First-principles data

DD-PBE0 on HSE06 geometries predicts that a vanadium substitutional on Hf in baddeleyite-type hafnium dioxide (charge +2, spin 1/2, about C1 symmetry, nucleus: Hf with 7 O at 2.02 to 2.21 Å, 2.19 Å from the atom with the most spin) (remark: hardly checked against measurements for such a metal; a lower, rearranged state exists; the isotropic part lacks core polarization) has an isotropic hyperfine coupling constant of ¹⁷⁷Hf of -15.6 MHz and a ¹⁷⁷Hf dipolar HFC A_dip (A∥ = A_iso + 2A_dip) of -0.64 MHz.
DD-PBE0 on HSE06 geometries gives Zn_{Hf} in HZO [Pc, no. 7] (polar orthorhombic phase, Hf and Zr in alternate (001) planes, charge -1, spin 1/2, about C1 symmetry, nucleus: Hf with 7 O at 2.03 to 2.27 Å, 4.69 Å from the atom with the most spin) (remark: this charge is never the stable one; the isotropic part lacks core polarization) an isotropic hyperfine coupling constant of ¹⁷⁷Hf of 3.28 MHz and a ¹⁷⁷Hf dipolar HFC A_dip (A∥ = A_iso + 2A_dip) of 1.00 MHz.